Calculated properties

Crystal	Case	Functional	Remark	Result
bare Mo(110)	reaction MoF6 → MoF5* + F* at a full inhibitor layer of pyridine (bound by pyridine → C5H4N* + ½ H2; 4.6 per nm²), 1.54 nm² cell, gas at 10 Pa	transition-state theory on r2SCAN+rVV10	not checked against measurements; each molecule is taken to wait as the bound ion; from a constrained structure, not a true saddle; the adsorbed precursor is ionized, so this holds only at about one per cell; the top may be a constrained point on the way into the layer; with estimated vibrations	log10 of the frequency factor for reaction of the adsorbed molecule in s⁻¹ at 400 °C 12.7; log10[k(400 °C)/s⁻¹] for the adsorbed precursor state reacting 3.0
alpha-cristobalite SiO₂(101) with 4.9 surface hydroxyls per nm² present as single silanols	reaction O-H* + Hf(MeCp)2Me(OMe) → O-Hf(MeCp)2(OMe)* + CH4 (Hf(MeCp)2Me(OMe) = methoxo(methyl)bis(methylcyclopentadienyl)hafnium), supercell area 1.63 nm², p_gas = 10 Pa	transition-state theory on r2SCAN+rVV10	this method missed its lab check on sticking probabilities; an upper limit; with estimated vibrations	log10 of the frequency factor for reaction of the adsorbed molecule in s⁻¹ at 250 °C 10.8; log10[k(250 °C)/s⁻¹] for the adsorbed precursor state reacting 3.2